DFT results

Ti5Te4 (I4/m) | PBEsol | net magnetic moment μ: 0.0 μ_B/atom
orthorhombic Sc2NiAs (#38) | r2SCAN+rVV10 | net magnetic moment μ: 0.0 μ_B/atom
orthorhombic GaIr3O8 (#71) | r2SCAN | net magnetic moment μ: 0.0 μ_B/atom
triclinic Lu7FeW8O32 (#1) | r2SCAN+U | net magnetic moment μ: 0.0 μ_B/atom
trigonal LiHfSe2 (#164) | r2SCAN | net magnetic moment μ: 0.0 μ_B/atom
hexagonal Hf3Te4 (#176) | r2SCAN+rVV10 | net magnetic moment μ: 0.0 μ_B/atom
tetragonal PbSnTe2 (#123) | r2SCAN+rVV10 | net magnetic moment μ: 0.0 μ_B/atom
Ni6GeO8 (Fm-3m) | r2SCAN+U | net magnetic moment μ: 0.0 μ_B/atom
Y15RuO16(O2)8 (Cm) | r2SCAN (remark: the magnetic order is undecided) | net magnetic moment μ: 0.1 μ_B/atom
trigonal Zn17CoW18N36 (#164) | r2SCAN (remark: the magnetic order is undecided) | net magnetic moment μ: 0.0 μ_B/atom
orthorhombic Pr4Rh3Cu (#25) | r2SCAN+rVV10 (remark: 4f moments left out) | net magnetic moment μ: 0.0 μ_B/atom
hexagonal perovskite Ba5Ta4O15 | r2SCAN+rVV10 | net magnetic moment μ: 0.0 μ_B/atom
hexagonal BaAl5 (#191) | r2SCAN | net magnetic moment μ: 0.0 μ_B/atom
tetragonal CdZnGe2As4 (#82) | HSE06 | net magnetic moment μ: 0.0 μ_B/atom
orthorhombic CuAuS (#63) | r2SCAN | net magnetic moment μ: 0.0 μ_B/atom
rhombohedral ScZr4Se8 (#166) | r2SCAN | net magnetic moment μ: 0.0 μ_B/atom
orthorhombic La11BiGa20O48 (#22) | HSE06 | net magnetic moment μ: 0.0 μ_B/atom
tetragonal HfMoAl6 (#123) | r2SCAN | net magnetic moment μ: 0.0 μ_B/atom
cubic Sc6Rh7Al16 (#225) | r2SCAN+rVV10 | net magnetic moment μ: 0.0 μ_B/atom
orthorhombic LiNb8O14 (#26) | r2SCAN (remark: the magnetic order is undecided) | net magnetic moment μ: 0.0 μ_B/atom
orthorhombic V2Al (#69) | r2SCAN (remark: the magnetic order is undecided) | net magnetic moment μ: 0.0 μ_B/atom
orthorhombic Sb2TeS2 (#62) | r2SCAN+rVV10 | net magnetic moment μ: 0.0 μ_B/atom
MgZn2-type CeOs2 | r2SCAN | net magnetic moment μ: 0.0 μ_B/atom
orthorhombic ordered HgTe0.25Se0.75 (#31) | r2SCAN+rVV10 | net magnetic moment μ: 0.0 μ_B/atom
cubic Ba4GeAs4 (#218) | r2SCAN+rVV10 | net magnetic moment μ: 0.0 μ_B/atom
PdSe (P63/mmc) | r2SCAN+rVV10 | net magnetic moment μ: 0.0 μ_B/atom
cubic Gd7TmV8F48 (#225) | r2SCAN+U (remark: 4f moments left out; the magnetic order is undecided) | net magnetic moment μ: 0.5 μ_B/atom
orthorhombic Zn2SnSiN4 (#31) | HSE06 | net magnetic moment μ: 0.0 μ_B/atom
C6N4S2Cl2 (P21/c) | r2SCAN+rVV10 | net magnetic moment μ: 0.0 μ_B/atom
trigonal HfZr2C3 (#164) | r2SCAN | net magnetic moment μ: 0.0 μ_B/atom
monoclinic Sr3Ga2O6 (#4) | r2SCAN | net magnetic moment μ: 0.0 μ_B/atom
monoclinic Bi2(SeO3)2(SeO4) (#15) | HSE06 | net magnetic moment μ: 0.0 μ_B/atom